HSE06 ΔSCF on r2SCAN geometries gives a cadmium-on-tellurium antisite defect (Cd(Te)) in CdTe (charge 0, atom: Te with 4 Cd at 2.81 to 3.56 Å, 2.4 Å from the defect) (remark: such values missed their lab check, which had only other elements) a Te 3d core-level shift relative to the perfect crystal of -0.21 eV. DD-r2SCAN predicts that C on N's site next to C on N's site in Si2N2O (space group Cmc21) (in its lowest form at each charge) (remark: not checked against measurements) has a lowest principal value of the elastic dipole tensor for q = +2, EF = E_VBM (positive = expansive) of -9.2 eV, a second-largest principal value of the elastic dipole tensor Pij at q = +2 with the Fermi level at the valence band edge (positive sign for expansion) of 1.9 eV and a P_max(q = +2, EF = E_VBM), largest eigenvalue of the elastic dipole tensor (positive = expansion) of 19.8 eV. r2SCAN on r2SCAN+rVV10 geometries gives the reaction Si-O + HBr → Si-Br + H-O of one molecule with one Si-O bond in Si42C10O64 model of amorphous silicon oxycarbide containing 9 at.% carbon and no hydrogen (representative scissile bond of 1.67 Å, attacked Si center bearing 3 O and 1 C, departing O 2-fold coordinated by Si with a bond angle of 131°) (remark: the same calculation in r2SCAN+rVV10 missed its lab check on reaction energies; the glass is a bond-switching model) an energy change on reaction, starting from the free gas and the gas-free glass (negative when favoured) of 1.39 eV. HSE06 ΔSCF on r2SCAN+rVV10 geometries gives an N atom (bonded to 2 C and Zr, and to Zr of the surface; one of 2 alike) of intact adsorbed Zr(NEtMe)4 on OH-terminated m-ZrO2(-111) (4.5 bridging OH nm⁻²) (coverage = 0.75/nm2) (remark: not checked against measurements; a bond of the surface opens) a N 1s core-level shift (CLS) referenced to N bonded to 2 C and Zr in a free Zr(NMeEt)4 molecule of -0.40 eV.